DFT results

| crystal | space group | system | theory | remark | result | measured |
|---|---|---|---|---|---|---|
| TiNiSi2 | Pmn21 | +1.6% biaxial strain in the (001) plane, other dimensions held | PBEsol | - | D(E) averaged from about 0.2 eV below to about 0.2 eV above EF 0.385 states/eV per atom; E_strain 7.499 meV atom⁻¹; avg. in-plane stress (+ = tension) 5.928 GPa | - |
| CoIr2NiSi4 | Pm | -1.5% biaxial strain in the (001) plane | LDA | - | D(E) averaged from about 0.2 eV below to about 0.2 eV above EF 0.301 states/eV per atom | - |
| CuZn3O4 | Cm | - | PBEsol | - | D(E) averaged from about 0.2 eV below to about 0.2 eV above EF 0.392 states/eV per atom; degree of spin polarisation around EF -54.00 %; highest spin moment of any atom 0.532 Bohr magnetons | - |
| Ag3Cd | Pnnm | -1% biaxial strain in the (100) plane | PW91 | - | D(E) averaged from about 0.2 eV below to about 0.2 eV above EF 0.266 states/eV per atom | - |
| Fe5Mn4Pt | P4/mmm | - | PBEsol | - | D(E) averaged from about 0.2 eV below to about 0.2 eV above EF 1.242 states/eV per atom; degree of spin polarisation around EF 23.13 %; highest spin moment of any atom 2.080 Bohr magnetons | - |
| GaNbS4 | - | two-dimensional structure | PBEsol | - | D(E) averaged from about 0.2 eV below to about 0.2 eV above EF 0.598 states/eV per atom | - |
| Ga3PSb2 | I4/mmm | same cell size and shape as In3PSb2 | PBE | - | D(E) averaged from about 0.2 eV below to about 0.2 eV above EF 0.602 states/eV per atom | - |
| LaAuSi | I41md | - | PBE | - | D(E) averaged from about 0.2 eV below to about 0.2 eV above EF 0.730 states/eV per atom | - |
| FeCo2Ni4Cu | Pmm2 | - | PBEsol | - | D(E) averaged from about 0.2 eV below to about 0.2 eV above EF 0.928 states/eV per atom; degree of spin polarisation around EF -64.55 %; highest spin moment of any atom 2.630 Bohr magnetons | - |
| NbWSe4 | P-6m2 | under biaxial strain of -3.6% in the (0001) plane, other dimensions fixed | PBE+D3(BJ) | - | D(E) averaged from about 0.2 eV below to about 0.2 eV above EF 0.517 states/eV per atom; E_strain 38.70 meV atom⁻¹; avg. in-plane stress (+ = tension) -9.013 GPa | - |
| NaPb2S6I | Fm-3m | - | r2SCAN | - | D(E) averaged from about 0.2 eV below to about 0.2 eV above EF 0.733 states/eV per atom | - |
| PbGe | P63mc | +1.5% isotropic strain within the (11-20) plane | LDA | - | D(E) averaged from about 0.2 eV below to about 0.2 eV above EF 0.115 states/eV per atom; E_strain 4.082 meV atom⁻¹; avg. in-plane stress (+ = tension) 1.441 GPa | - |
| Ti2CuAl | Cmmm | +3.6% [100] uniaxial strain | r2SCAN | - | D(E) averaged from about 0.2 eV below to about 0.2 eV above EF 1.024 states/eV per atom; mean Fermi velocity ⟨vF⟩ 2.924 10⁵ m/s; E_strain 5.872 meV atom⁻¹; σ (uniaxial, tension positive) 3.239 GPa | - |
| LuRe2SiC | Cmcm | on the lattice of LaRe2SiC | r2SCAN+rVV10 | - | D(E) averaged from about 0.2 eV below to about 0.2 eV above EF 0.459 states/eV per atom | - |
| B2 NiAl | Pm-3m | -2.4% uniaxial strain along [001], other dimensions held | PBE | - | D(E) averaged from about 0.2 eV below to about 0.2 eV above EF 0.413 states/eV per atom; mean Fermi velocity ⟨vF⟩ 7.398 10⁵ m/s; E_strain 4.541 meV atom⁻¹; σ (uniaxial, tension positive) -5.122 GPa | - |
| PdAuAgBi | R-3m | P = 20 GPa | r2SCAN | - | D(E) averaged from about 0.2 eV below to about 0.2 eV above EF 0.248 states/eV per atom | - |
| Ti2NbRu3 | P4/mmm | - | BLYP | - | D(E) averaged from about 0.2 eV below to about 0.2 eV above EF 0.593 states/eV per atom | - |
| Ni2CuAl3 | Pm | +1.5% isotropic strain within the (100) plane | PW91 | - | D(E) averaged from about 0.2 eV below to about 0.2 eV above EF 0.404 states/eV per atom | - |
| MgPdO2 | R-3m | same cell size and shape as MgNiO2 | PBEsol | - | D(E) averaged from about 0.2 eV below to about 0.2 eV above EF 1.093 states/eV per atom; mean Fermi velocity ⟨vF⟩ 1.791 10⁵ m/s | - |
| Mn2AlGa2 | Cmmm | - | PBE | - | D(E) averaged from about 0.2 eV below to about 0.2 eV above EF 0.586 states/eV per atom; degree of spin polarisation around EF -24.72 %; highest spin moment of any atom 2.756 Bohr magnetons | - |
| Ta2Nb3C5 | R-3m | +1% biaxial strain in the (0001) plane | LAK | - | D(E) averaged from about 0.2 eV below to about 0.2 eV above EF 0.361 states/eV per atom | - |
| LaSb2CoO6 | R3 | P = 7.5 GPa | PBEsol | - | D(E) averaged from about 0.2 eV below to about 0.2 eV above EF 0.588 states/eV per atom; degree of spin polarisation around EF -41.27 %; highest spin moment of any atom 2.387 Bohr magnetons | - |
| Sr2TiBiO6 | P4/mmm | same cell size and shape as Sr2TiNbO6 | LDA | - | D(E) averaged from about 0.2 eV below to about 0.2 eV above EF 0.080 states/eV per atom | - |
| TaNb2B2 | P4/mbm | +1.5% isotropic strain within the (001) plane | LDA | - | D(E) averaged from about 0.2 eV below to about 0.2 eV above EF 0.293 states/eV per atom | - |
| 1T-TiSe2 | P-3m1 | -2.4% biaxial strain in the (0001) plane, other dimensions held | PBE+D3(BJ) | - | D(E) averaged from about 0.2 eV below to about 0.2 eV above EF 0.329 states/eV per atom; mean Fermi velocity ⟨vF⟩ 4.711 10⁵ m/s; E_strain 11.70 meV atom⁻¹; avg. in-plane stress (+ = tension) -3.783 GPa | - |
| ZrTi2PtSi4 | Pm | -1.5% isotropic strain within the (001) plane | rSCAN | - | D(E) averaged from about 0.2 eV below to about 0.2 eV above EF 0.485 states/eV per atom | - |
| Ru | - | - | r2SCAN | - | D(E) averaged from about 0.2 eV below to about 0.2 eV above EF 0.757 states/eV per atom; mean Fermi velocity ⟨vF⟩ 7.137 10⁵ m/s; melting point 2488 K | melting point = 2310 °C, or 2583 K (cph) |
| Ni4AlAs3 | P-6m2 | -0.5% [0001] uniaxial strain | PBE | - | D(E) averaged from about 0.2 eV below to about 0.2 eV above EF 0.551 states/eV per atom | - |
| Hf2Ti3N5 | Immm | +1.6% biaxial strain in the (001) plane, other dimensions held | r2SCAN | - | D(E) averaged from about 0.2 eV below to about 0.2 eV above EF 0.397 states/eV per atom; E_strain 10.48 meV atom⁻¹; avg. in-plane stress (+ = tension) 9.885 GPa | - |
| TiBiFe2O6 | R3 | under +2.25% shear between [11-20] and [0001] | PBE | not the ground state | D(E) averaged from about 0.2 eV below to about 0.2 eV above EF 0.560 states/eV per atom; degree of spin polarisation around EF -99.98 %; highest spin moment of any atom 3.813 Bohr magnetons; E_strain 0.709 meV atom⁻¹; shearing stress 0.858 GPa | - |
| Pt5InAs | P4/mmm | same cell size and shape as Pt5InSi | r2SCAN | - | D(E) averaged from about 0.2 eV below to about 0.2 eV above EF 0.175 states/eV per atom | - |
| TaGeSi | P3212 | +1% isotropic strain within the (11-20) plane | PBEsol | - | D(E) averaged from about 0.2 eV below to about 0.2 eV above EF 0.395 states/eV per atom; E_strain 3.934 meV atom⁻¹; avg. in-plane stress (+ = tension) 4.215 GPa | - |